Sc5NiN6 in P-3m1 by r²SCAN → maximum local spin moment 0.800 Bohr magnetons